Computed values

Task: estimate the r²SCAN ΔSCF on r²SCAN+rVV10 geometries result for an N atom (in a molecule with no bond to the surface; bonded to H, C and N; donating an H bond to O) of intact adsorbed 1,2,4-triazole on silanol-terminated SiO2 (α-cristobalite, (101) face) with 4.9 single ≡Si–OH sites per nm² (coverage 0.61 per nm²) (remark: not checked against measurements).
Answer: core-level N 1s binding-energy shift (relative to N bonded to H, C and N in gaseous triazole) -0.06 eV, initial-state part of the N 1s shift (relative to N bonded to H, C and N in gaseous triazole) 0.82 eV and final-state (screening) part of the N 1s shift (relative to N bonded to H, C and N in gaseous triazole) -0.88 eV